Computed values

reconstructed F-terminated a-SiO2 surface, recoil ejection of SiF from the surface, outward momentum normal to the surface imparted to the entire SiF moiety, attached via 3 Si–O bonds with its Si lying 1.22 Å beneath the topmost atom, 1.45 nm² simulation cell, 0 K by r²SCAN+rVV10 on r²SCAN geometries (remark: not checked against measurements; a learned potential made the glass) → unrelaxed removal energy of neutral SiF (all atoms fixed) 16.44 eV
F/Al(100) at a coverage of 6.3 atoms/nm², recoil ejection of F from the surface, outermost F coordinated to 1 Al of the surface, kicked straight out along the normal, lateral cell area 1.27 nm², 0 K by r2SCAN meta-GGA (remark: this method missed its lab check on differences between elements' cohesive energies) → E_removal (neutral F to infinite separation, unrelaxed) 7.19 eV
Si0.5Ge0.5(100)-2×1:H (one per dimer atom) after H→F exchange at 4.9 per nm², recoil ejection of SiF2 from the surface, whole SiF2 group kicked along the outward surface normal, 2 Si–Si bonds to the surface, group's Si atom 3.01 Å below the topmost atom, 1.22 nm² cell, 0 K by r2SCAN meta-GGA (remark: not checked against measurements) → unrelaxed removal energy of neutral SiF2 (all atoms fixed) 3.72 eV
monoclinic HfO2(-111) after fluorination to a coverage of 18.3 F/nm², recoil ejection of HfF from the surface, collective outward-normal kick to HfF including bridging ligands, 4 Hf-O, 3 Hf-F and 1 F-Hf surface bonds, Hf 2.72 Å below the highest atom, 1.31 nm² cell, 0 K by RPBE on r²SCAN geometries (remark: not checked against measurements) → unrelaxed removal energy of neutral HfF (all atoms fixed) 16.87 eV
H-passivated Si(110) (initially one H per top-layer Si) with HF added at a coverage of 4.8 nm⁻², recoil ejection of F from the surface, outermost F coordinated to 1 Si of the surface, kicked straight out along the normal, lateral cell area 1.25 nm², 0 K by r²SCAN+rVV10 on r²SCAN geometries (remark: the same calculation in r2SCAN missed its lab check on differences between elements' cohesive energies) → E_removal (neutral F to infinite separation, unrelaxed) 6.74 eV
GaN(10-10) with NH2 on all top-layer Ga sites and H on all top-layer N sites, one per site, recoil ejection of NH2 from the surface, recoil group: whole NH2, direction: outward normal, surface attachment: 1 N-Ga bond, depth of group's N below highest atom: 0.73 Å, cell: 0.99 nm², temperature: 0 K by RPBE on r²SCAN geometries (remark: not checked against measurements) → unrelaxed removal energy of neutral NH2 (all atoms fixed) 3.46 eV
bare HfN(100) slab, recoil ejection of Hf from the surface, Hf atom 0.14 Å below the topmost atom, with 5 Hf-N bonds to the surface, recoil along the outward surface normal, 0.82 nm² cell, 0 K by r2SCAN meta-GGA (remark: not checked against measurements) → E_removal (neutral Hf to infinite separation, unrelaxed) 9.47 eV
bare buckled-dimer Ge(100)-p(2×2) + F (1.6 nm⁻²), recoil ejection of F from the surface, outermost F coordinated to 1 Ge of the surface, kicked straight out along the normal, lateral cell area 1.28 nm², 0 K by r2SCAN meta-GGA (remark: this method missed its lab check on differences between elements' cohesive energies) → E_removal (neutral F to infinite separation, unrelaxed) 4.80 eV
bare bixbyite In2O3(111), recoil ejection of O from the surface, O atom 1.36 Å below the topmost atom, with 4 O-In bonds to the surface, recoil along the outward surface normal, 1.78 nm² cell, 0 K by RPBE on r²SCAN geometries (remark: not checked against measurements) → E_removal (neutral O to infinite separation, unrelaxed) 5.70 eV
clean TiN(100) surface after addition of 22.4 O/nm², recoil ejection of O from the surface, O knocked outward at 0° to the surface normal, no atom higher, 2 O-Ti bonds to the substrate, 0.71 nm² supercell at 0 K by r2SCAN meta-GGA (remark: not checked against measurements) → E_removal (neutral O to infinite separation, unrelaxed) 8.79 eV
N/Cu(110) at a coverage of 1.4 atoms/nm², recoil ejection of N from the surface, N knocked outward at 0° to the surface normal, no atom higher, 5 N-Cu bonds to the substrate, 0.72 nm² supercell at 0 K by PBEsol on r²SCAN geometries (remark: the same calculation in r2SCAN missed its lab check on differences between elements' cohesive energies) → E_removal (neutral N to infinite separation, unrelaxed) 5.31 eV
α-Al2O3 (0001) surface after substituting 2 Cl for O at 2.9 per square nanometre, starting from the bare surface, recoil ejection of AlCl from the surface, kick along the outward normal to the group fragment of 1 Al and 1 Cl as a whole, which has 2 Al-O and 2 Al-Cl bonds to the surface and whose Al lies 1.64 Å below the highest atom, 1.37 nm² cell at 0 K by r2SCAN meta-GGA (remark: not checked against measurements) → frozen-atom removal energy (to take neutral fragment of 1 Al and 1 Cl far away with every atom frozen) 10.10 eV
N/Mo(100) at a coverage of 15.2 atoms/nm², recoil ejection of N from the surface, N knocked outward at 0° to the surface normal, no atom higher, 3 N-Mo bonds to the substrate, 0.79 nm² supercell at 0 K by PBEsol on r²SCAN geometries (remark: the same calculation in r2SCAN missed its lab check on differences between elements' cohesive energies) → E_removal (neutral N to infinite separation, unrelaxed) 8.55 eV
free sheet of graphene, recoil ejection of C from the surface, kick along the outward normal to the C atom, which has 3 C-C bonds to the surface and is outermost, 3.91 nm² cell at 0 K by RPBE on r²SCAN geometries (remark: the same calculation in r2SCAN missed its lab check on differences between elements' cohesive energies; may be of another electronic state than r2SCAN's) → E_removal (neutral C to infinite separation, unrelaxed) 14.99 eV
Cl/W(110) at a coverage of 7.1 atoms/nm², recoil ejection of WCl from the surface, kick along the outward normal to the entire WCl group with the ligands it shares with neighbours, 10 W–W, 1 W–Cl and 2 Cl–W surface bonds, W 1.93 Å beneath the top atom, cell area 0.85 nm², 0 K by r2SCAN meta-GGA (remark: this method missed its lab check on differences between elements' cohesive energies) → unrelaxed removal energy of neutral WCl (all atoms fixed) 10.36 eV
β-Si3N4(10-10), initially bare, with 2 N replaced by 3 O at 3.0 per nm², recoil ejection of Si from the surface, outward normal kick, Si site with 1 Si-N and 3 Si-O bonds to the surface, 1.04 Å down from the uppermost atom, 1.32 nm² surface cell at 0 K by RPBE on r²SCAN geometries (remark: not checked against measurements) → E_removal (neutral Si to infinite separation, unrelaxed) 16.70 eV
bare InP(110) slab, recoil ejection of P from the surface, P bound to the surface by 3 P-In bonds and 0.01 Å lower than the top atom of the slab, kicked 50° off the outward normal along a random unobstructed azimuth, 1.47 nm² lateral cell, 0 K by PBEsol on r²SCAN geometries (remark: not checked against measurements) → E_removal (neutral P to infinite separation, unrelaxed) 5.66 eV
O/Ru(10-10) at a coverage of 4.4 atoms/nm², recoil ejection of O from the surface, O knocked outward at 0° to the surface normal, no atom higher, 3 O-Ru bonds to the substrate, 0.92 nm² supercell at 0 K by r2SCAN meta-GGA (remark: this method missed its lab check on differences between elements' cohesive energies) → E_removal (neutral O to infinite separation, unrelaxed) 5.97 eV
bare hexagonal La2O3(0001), recoil ejection of O from the surface, O knocked outward at 0° to the surface normal, no atom higher, 3 O-La bonds to the substrate, 1.20 nm² supercell at 0 K by HSE06 on r²SCAN geometries (remark: not checked against measurements; may be of another electronic state than r2SCAN's) → E_removal (neutral O to infinite separation, unrelaxed) 9.52 eV
4H-SiC(0001), with one OH on each top Si atom, recoil ejection of H from the surface, outermost H coordinated to 1 O of the surface, kicked straight out along the normal, lateral cell area 0.98 nm², 0 K by PBEsol on r²SCAN geometries (remark: not checked against measurements) → E_removal (neutral H to infinite separation, unrelaxed) 5.40 eV
reconstructed amorphous InGaZnO4 with OH, plus 0.9 HCl per nm², recoil ejection of InCl from the surface, outward momentum normal to the surface imparted to the entire InCl moiety, attached via 5 In–O bonds with its In lying 1.94 Å beneath the topmost atom, 1.16 nm² simulation cell, 0 K by RPBE on r²SCAN geometries (remark: not checked against measurements; a learned potential made the glass) → unrelaxed removal energy of neutral InCl (all atoms fixed) 6.07 eV
AlN(0001) with 0.75 ML F (three per four top-layer Al atoms), recoil ejection of Al from the surface, outward normal kick, Al site with 3 Al-N and 2 Al-F bonds to the surface, 1.69 Å down from the uppermost atom, 1.00 nm² surface cell at 0 K by r²SCAN+rVV10 on r²SCAN geometries (remark: not checked against measurements) → E_removal (neutral Al to infinite separation, unrelaxed) 13.71 eV
clean GaAs(110) surface after addition of 3.0 Cl/nm², recoil ejection of GaCl from the surface, GaCl kicked as a unit along the outward surface normal, shared ligands included, bound by 3 Ga-As and 1 Cl-Ga bonds, Ga 1.91 Å below the topmost atom, 1.35 nm² supercell, T = 0 K by r²SCAN+rVV10 on r²SCAN geometries (remark: not checked against measurements) → unrelaxed removal energy of neutral GaCl (all atoms fixed) 5.24 eV
initially bare MgO(100), then modified (O replaced by 2 F: 8.5 per nm²), recoil ejection of MgF from the surface, kick along the outward normal to the group MgF as a whole with ligands that it shared with its neighbours, which has 3 Mg-F, 1 Mg-O and 1 F-Mg bonds to the surface and whose Mg is outermost, 1.41 nm² cell at 0 K by r²SCAN+rVV10 on r²SCAN geometries (remark: not checked against measurements) → unrelaxed removal energy of neutral MgF (all atoms fixed) 10.27 eV
monolayer of MoS2, then modified (added O: 5.7 per nm²), recoil ejection of SO3 from the surface, kick along the outward normal to the group SO3 as a whole with ligands that it shared with its neighbours, which has 1 S-Mo, 1 S-O and 1 O-Mo bonds to the surface and whose S lies 1.18 Å below the highest atom, 1.40 nm² cell at 0 K by r2SCAN meta-GGA (remark: not checked against measurements) → unrelaxed removal energy of neutral SO3 (all atoms fixed) 5.63 eV